| Crystal | Symmetry | Case | Theory | Result |
|---|---|---|---|---|
| MnCl3 | R3 | - | rVV10 | density 2.951 g/cm³; mean distance to the nearest neighbour 2.325 Å; lattice constant a 6.115 Å; lattice constant c 16.82 Å; mean distance from the Mn site to its 6 nearest neighbours 2.392 Å |
| Mg2HfSiO6 | R3 | - | r2SCAN | calculated smallest direct gap 5.566 eV |
| Ge2SnTiO6 | P4/mmm | - | PBEsol | volume 12.1 Å³/atom |
| ordered W0.5Mo0.5N | P3m1 | - | MACE-MPA-0 (machine-learned potential) | shear modulus (Hill average) 51.91 GPa; Young's modulus (Hill average) 143.5 GPa; elastic constant C11 287.8 GPa; elastic constant C12 201.0 GPa; elastic constant C13 127.2 GPa; elastic constant C33 338.8 GPa |
| Li5As | R32 | - | PBE | formation energy -0.31 eV/atom |
| W2PtNi | Pmmm | - | r2SCAN | formation energy -0.03 eV/atom |
| RbMg4ScAs4 | P2/m | - | PBEsol | volume 23.3 Å³/atom |
| Ba2Sn3 | Immm | (010) plane strained biaxially by -0.8% | PBEsol | lattice constant a 4.994 Å; lattice constant b 6.582 Å; lattice constant c 10.42 Å; density 6.117 g/cm³; mean distance to the nearest neighbour 3.244 Å; shortest distance from Ba to its first shell of neighbours 3.558 Å |